Simulation summary

| compound | space group | system | functional | remark | result |
|---|---|---|---|---|---|
| clean Cu2O(111) slab | - | O atom (bonded to H and C, and to Cu of the surface; donating an H bond to O) of intact adsorbed MeOH, coverage 0.81 × 10¹⁴ cm⁻² | r2SCAN ΔSCF on r2SCAN+rVV10 geometries | not checked against measurements; another termination may be more stable; the surface is metastable, as it has a lower form; includes a rearrangement of the slab | O 1s XPS chemical shift referenced to gaseous methanol (O bonded to H and C) -0.16 eV; initial-state part of the O 1s shift (relative to O bonded to H and C in gaseous MeOH) 2.50 eV; final-state (screening) part of the O 1s shift (relative to O bonded to H and C in gaseous MeOH) -2.66 eV |
| reaction Pt(CH3)3(Cp)* + H* → Pt(CH3)2(Cp)* + CH4* on Pt(111) | - | - | RPBE//rev-vdW-DF2 | this method puts whole depositions too far uphill; an adsorbate's ring lies on the surface, and has nearly left its metal | surface reaction energy ΔE, each adsorbate in its own cell -1.64 eV |
| Al7BN8 | Cm, No. 8 | silicon-on-nitrogen substitution, ordered alloy, 2a site coordinated by 1 B and 3 Al at an average distance of 1.83 Å | DFT-r2SCAN | - | on-site magnetic moment of Si in the 0 charge state, integrated over the PAW sphere 0.23 Bohr magnetons |
| β-Ga2O3 | C2/m | Ir on Ga's site, on the Ga site with 6 O neighbours at a mean 2.00 Å, net spin 1 μB at charge +1 and 0 μB at charge 0 | DFT-HSE06 | such energies were too low in their lab check | classical (Franck-Condon) emission energy for radiative electron capture at charge +1 1.10 eV; vertical photoionization energy for electron emission from charge state 0 2.67 eV |
| dimerized Si(100)-(2×1), θ(H) = 1 ML, one H on every dimer atom | - | reaction Si-H* + Co(iPr-amd)2 → Si-Co(iPr-amd)* + HiPr-amd (ligand exchange on a hydrogen-ended surface; iPr-amd = N,N'-diisopropylacetamidinato), A = 1.18 nm² per surface cell | HSE06-D3(BJ)//r2SCAN+rVV10 | not checked against measurements | overall activation energy, largest rise from any state to a later one, with desorption included 1.62 eV |
| amorphous oxide with a metal composition of In:Ga:Zn = 3:1:2 | - | Ga atom (bonded to 4 O; 3.80 Å from the defect) at an O vacancy holding one H (charge -1; as H on metal; the missing O was bonded to 1 In and 2 Zn; nearest metals Zn at 1.8 Å, Zn at 2.0 Å, In at 2.1 Å, In at 3.3 Å and Ga at 3.4 Å) | DFT-r2SCAN | not checked against measurements; a learned potential made the glass; it may ionize in a larger cell; metals trap two of the electrons, and in HSE06 such forms are almost never as stable as charge +1; without the cell's charged background, about 0.2 eV higher per unit of positive charge; with the core hole its sign may differ | Ga 1s XPS binding energy shift (initial-state approximation) referenced to the mean of all Ga sites in the defect-free film 0.14 eV; initial-state Ga 1s core-level binding energy shift relative to the same atom in the defect-free structure 0.02 eV |
| C-type Y2O3 | - | interstitial manganese | DFT-r2SCAN | a lower state may be missing | on-site magnetic moment of Mn in the +4 charge state, integrated over the PAW sphere 2.81 Bohr magnetons; on-site magnetic moment of Mn in the +3 charge state, integrated over the PAW sphere 3.59 Bohr magnetons; on-site magnetic moment of Mn in the +2 charge state, integrated over the PAW sphere 4.25 Bohr magnetons; on-site magnetic moment of Mn in the +1 charge state, integrated over the PAW sphere 3.54 Bohr magnetons; on-site magnetic moment of Mn in the 0 charge state, integrated over the PAW sphere 2.79 Bohr magnetons; on-site magnetic moment of Mn in the -1 charge state, integrated over the PAW sphere 2.66 Bohr magnetons |
| Ti | P63/mmc, No. 194 | free-standing (0001) slab, 0.46 nm thick,, 2-atomic-layer-thick film | RPBE on rescaled r2SCAN geometries | - | g(EF), electronic density of states per atom at the Fermi level 0.941 states/(eV atom) |
| transition state in the aqueous cleavage of the Ge-H bond of GeH2(GeH3)-H (a cluster model of germanium) by water (helped by H3PO4) | - | 3 further explicit waters, etchant at 1 mol/L, direct path with no adduct; at this point: Ge-O forms, Ge-H breaks and 2 H transfers | ωB97M-V/SMD//B3LYP-D4 | - | Ge–H(leaving group) Wiberg bond index 0.41; IAO-derived charge of the germanium center 0.49 e; IAO charge on the leaving H -0.15 e; Wiberg bond index (WBI) for the incipient Ge–O bond 0.25 |
| substitutional Pt_Si near the interface of SiO2 with an Si(001) substrate | - | distance from interface 1 into the Si: 3.6 Å | DFT-r2SCAN | one site in one model | Fermi energy relative to the Si VBM at which charge states 0 and -1 are equally stable 0.60 eV |
| RuAl | Pm-3m | K on Ru's site, rich limits set by the pure elements or spontaneous vacancies, ignoring other compounds | optB86b-vdW on r2SCAN geometries | not checked against measurements; may not be converged with the cell's size | dissolution energy of K from bulk K (Ru-rich) 5.19 eV; dissolution energy of K from bulk K (Al-rich) 3.93 eV |
| GaP | - | ruthenium-on-gallium substitution, N_defect = 1e20 cm^-3, charge state +1, free-carrier scattering omitted | HSE06 (partly with r2SCAN force constants) + T-matrix and Boltzmann transport | the same calculation in r2SCAN missed its lab check on dopants that give free carriers; the defect's scattering is probably a little low; from a small supercell, whose images affect the defect strongly | κ_lat at room temperature with the defect modeled as a pure force-constant perturbation 86.9 W/(m·K) |
| hydroxylated monoclinic HfO2(-111), with 2.3 terminal OH and 2.3 bridging OH per nm² | - | C atom (bonded to O and Cr; one of 5 alike) of intact adsorbed Cr(CO)6, coverage 0.76 per nm² | r2SCAN+rVV10 | a bond of the surface opens | internuclear distance of the carbon-oxygen bond 1.16 angstrom; internuclear distance of the carbon-chromium bond 1.87 angstrom; height along the surface normal, measured from the adsorbate-free slab's topmost heavy atom 2.2 angstrom |
| MFM capacitor at V = 0 (film: Pca21 Hf0.5Zr0.5O2 (001), both electrodes: TaN (111) with Ta termination) | - | 8 cation planes thick, ordered alloy, rock-salt TaN strained to fit the film, abrupt single-domain model, polarization counted from cubic fluorite, with 1/2 O removed and 1/2 F added for each outermost cation at its top interface | r2SCAN+rVV10 | not checked against measurements; an electrode reconstructed; such voltages were far off in lab checks, mostly with the wrong sign | internal bias voltage at zero displacement field (top minus bottom electron barrier height) 0.07 V |
| hydroxylated wurtzite ZnO(0001), OH_br density = 5.6 nm⁻² (br = bridging) | - | reaction O-GaEt2* + H2O → O-GaEt(OH)* + C2H6 (co-reactant's ligand exchange; following O-H* + GaEt3 → O-GaEt2* + C2H6; the grafted Ga is bonded to one O and one OH of the surface), A = 1.08 nm² per surface cell | ωB97M-V//r2SCAN+rVV10 | r2SCAN+rVV10 missed its lab check on barriers; a higher saddle may lie on the way; the barrier may be largely the molecule's release from another site; the polar slab has an unscreened field; the saddle covers only a later part of the step; the saddle covers only part of the step | reverse barrier height with respect to the products in their adsorbed state 1.67 eV |
| surface reaction Ta(CH3)(NH)Cl* → Ta(CH3)Cl* + NH* on the N termination of ε-phase TaN(10-11) | - | - | rev-vdW-DF2 | this method missed its lab check; the saddle has no imaginary mode on a rigid slab | activation energy from the adsorbed reactant 0.92 eV |
| MgZn7Se8 | F-43m | interstitial Ru, an ordered alloy | DD-RSH-CAM | a lower state may be missing; less sure for a partly filled d or f shell; this method missed its lab check | E(+2/+1) - E_VBM 1.22 eV; E_CBM - E(+2/+1) 1.98 eV; E(+1/0) - E_VBM 2.02 eV; E_CBM - E(+1/0) 1.18 eV |
| TaB2 | P6/mmm, No. 191 | interstitial silicon | PBEsol on r2SCAN geometries | not checked against measurements; it pushes an atom of B off its site | Si defect formation energy (reference: elemental bulk Si) 7.95 eV |
| O vacancy with added NH near the interface of SiO2 on the polar faces of 4H-SiC | - | 0.7 Å into the a-SiO2 from interface 2, (000-1) C face of 4H-SiC in contact with SiO2 | DFT-r2SCAN | one site in one model; the same calculation in HSE06 missed its lab check | Fermi level above the 4H-SiC VBM at which charge states +1 and 0 have equal formation energy 0.06 eV |
| GaAs | - | pair made of a missing arsenic atom and a beryllium-on-gallium substitution, total magnetization (μB): 0 for q = 0, 1 for q = -1, metastable minimum for q = 0 | HISS | one charge is never the lowest (negative U); such barriers missed their lab check, and real ones can be far lower | Eb,n (classical, CC diagram, q = 0 before capture) 0.01 eV; Marcus barrier height for electron trapping at the defect with charge 0 0.00 eV; nonradiative hole capture barrier in the Marcus approximation, charge state -1 before capture 0.42 eV |
| monolayer PtSSe on monolayer PtS2, S-Pt-Se from the bottom, in AbC CbA stacking | - | atomic planes listed from the bottom, A/B/C for anions, layers strained to share one in-plane unit cell | DFT (LDA) | not checked against measurements | relative energy ΔE (reference: AbC AcB stacking) 126.40 meV per unit cell; interlayer distance between facing atomic planes 3.620 angstrom; ΔV (top vacuum − bottom vacuum) 666.7 mV |
| non-crystalline Ga-Zn oxide of metal composition Ga:Zn = 2:1 | - | Ga atom (bonded to 4 O at 1.81 to 1.86 Å) (the lower in coupling of 2 such), quenched, defect-free, sample ID 5 | DFT-r2SCAN | such values missed their lab check; a learned potential made the glass | quadrupole interaction constant C_Q of the ⁷¹Ga nucleus -16.2 MHz; quadrupolar asymmetry 0.52 |
| amorphous oxide with a metal composition of In:Ga:Zn = 1:2:1 | - | In atom (bonded to 5 O; 2.61 Å from the defect) at interstitial H (charge +1; as a hydroxyl; nearest metals Zn at 2.4 Å, Ga at 2.4 Å, In at 2.6 Å, In at 2.6 Å and In at 2.7 Å) | LAK on r2SCAN geometries | such values missed their lab check, which had only other elements; a learned potential made the glass | ¹¹⁵In NMR quadrupolar coupling parameter C_Q -155 MHz |
| HfSiO4 in non-crystalline form | - | reaction Hf-O + CH3OH → Hf-OCH3 + H-O of one molecule with one Hf-O bond, for one 2.19 Å Hf–O linkage taken as typical, its attacked Hf having 7 bonds to O and its outgoing O having 1 to Si and 2 to Hf, at 87° and 136° to the linkage | PBE0-D3(BJ) on r2SCAN+rVV10 geometries | barely checked against measurements; a learned potential made the glass; other bonds change too; probably about 0.2 eV too low, to judge by coupled cluster on molecules; the search is unsure in glasses with a metal; includes the molecule's move from another atom, where it may react more easily; the attacked bond doesn't fully break | activation energy relative to the molecule's lowest-energy state next to the bond 3.07 eV |